Calculated properties

galena (PbS) (Fm-3m, no. 225), starting from the Pmmn structure
functional: PBEsol
energy relative to the rocksalt structure: -0.71 meV/atom

hexagonal LiI (P63/mmc, no. 194)
functional: PBEsol+SOC
remark: doubtful: it includes the strain energy of another functional's geometry
energy relative to the rocksalt structure: -0.78 meV/atom